amorphous ZrO2 on amorphous Al2O3, O vacancy (charge +2; 5.5 Å into the amorphous ZrO2 from the interface; nearest its centre are O at 2.1 Å, O at 2.2 Å and Zr at 2.2 Å) in a stack by PBEsol on HSE06 geometries (remark: atoms' shifts narrowly missed their lab check; one small model of the interface; includes a wider rearrangement of the stack) → initial-state Zr 3d BE shift due to the defect for the atom with the lower of 2 distinct values 3.6 Å from its center 0.17 eV, defect-induced ΔEB(Zr 3d) (initial state, one atom 3.6 Å from the defect center, higher of 2 distinct values there) 0.24 eV, initial-state O 1s binding energy shift due to the defect, for a single atom 3.6 Å from the defect centre 0.29 eV, initial-state O 1s binding energy shift due to the defect, for a single atom 3.8 Å from the defect centre 0.26 eV, initial-state O 1s binding energy shift due to the defect, for a single atom 3.9 Å from the defect centre 0.05 eV